Simulation summary

Formula; Symmetry; Theory; Remark; Result
Ca2Fe2Ge2C; C2/m; r²SCAN; -; elastic constant (C46) 4.1 GPa
Tl5Te2Cl; I4/mcm; r2SCAN+rVV10; -; "elastic constant (C11) 43.7 GPa; elastic constant (C12) 20.2 GPa; elastic constant (C13) 16.4 GPa; elastic constant (C33) 44.3 GPa; elastic constant (C44) 10.9 GPa; elastic constant (C66) 11.8 GPa"
LaYIn3; Cmcm; r²SCAN; -; "elastic constant (C44) 39.5 GPa; elastic constant (C55) 55.5 GPa; elastic constant (C66) 34.5 GPa"
CaZrS3; Pnma; r²SCAN; -; "elastic constant (C44) 32.6 GPa; elastic constant (C55) 35.5 GPa; elastic constant (C66) 51.3 GPa"
MnVS4; P2/m; r2SCAN+rVV10; -; elastic constant (C46) 6.0 GPa
Ti4Mo3; C2/m; r²SCAN; -; elastic constant (C46) -19.5 GPa
Bi2NiRuO8; Cmmm; r2SCAN+U; -; "elastic constant (C11) 326 GPa; elastic constant (C12) 6.5 GPa; elastic constant (C13) 82.3 GPa; elastic constant (C22) 327 GPa; elastic constant (C23) 151 GPa; elastic constant (C33) 338 GPa"
Ba2PdCuAl4; Amm2; r²SCAN; -; "elastic constant (C44) 22.0 GPa; elastic constant (C55) 21.6 GPa; elastic constant (C66) 51.0 GPa"
Ca2Ir3Ga5; Ibam; r²SCAN; -; "elastic constant (C44) 58.5 GPa; elastic constant (C55) 47.3 GPa; elastic constant (C66) 43.4 GPa"
GdTa3O9; C2/m; r²SCAN; -; "elastic constant (C11) 380 GPa; elastic constant (C12) 52.5 GPa; elastic constant (C13) 162 GPa; elastic constant (C22) 427 GPa; elastic constant (C23) 95.2 GPa; elastic constant (C33) 366 GPa"
C12H13NO; P21; r2SCAN+rVV10; -; "elastic constant (C44) 6.7 GPa; elastic constant (C55) 8.6 GPa; elastic constant (C66) 7.1 GPa; elastic constant (C15) 2.1 GPa; elastic constant (C25) -0.1 GPa; elastic constant (C35) 2.8 GPa"
Sr5ZnGa4; P4/mmm; r²SCAN; -; "elastic constant (C11) 52.1 GPa; elastic constant (C12) 21.2 GPa; elastic constant (C13) 23.8 GPa; elastic constant (C33) 50.0 GPa; elastic constant (C44) 31.2 GPa; elastic constant (C66) 31.4 GPa"
La3Ru2Sn3; C2/m; r²SCAN; -; "elastic constant (C11) 97.6 GPa; elastic constant (C12) 54.0 GPa; elastic constant (C13) 32.3 GPa; elastic constant (C22) 147 GPa; elastic constant (C23) 36.9 GPa; elastic constant (C33) 145 GPa"
K2PaF7; C2/c; r²SCAN; -; "elastic constant (C11) 72.6 GPa; elastic constant (C12) 26.5 GPa; elastic constant (C13) 31.3 GPa; elastic constant (C22) 62.4 GPa; elastic constant (C23) 18.0 GPa; elastic constant (C33) 76.7 GPa"
C12H12Ag2CoN8; P-421c; r2SCAN+rVV10; -; "elastic constant (C11) 45.9 GPa; elastic constant (C12) 10.2 GPa; elastic constant (C13) 16.5 GPa; elastic constant (C33) 27.8 GPa; elastic constant (C44) 11.0 GPa; elastic constant (C66) 8.1 GPa"
MgAg5Zn2; I4/mmm; r²SCAN; elastically unstable; "elastic constant (C11) 97.0 GPa; elastic constant (C12) 98.6 GPa; elastic constant (C13) 90.6 GPa; elastic constant (C33) 109 GPa; elastic constant (C44) 57.8 GPa; elastic constant (C66) 64.9 GPa"